Simulation summary

With HSE06, we obtain for Fr4RbAu5 [I4/m] a calculated band gap of 2.19 eV.
Calculations on Ta<sub>4</sub>TiGa<sub>4</sub>Sr<sub>7</sub>O<sub>24</sub> [R3] with r2SCAN yield a calculated band gap of 2.42 eV.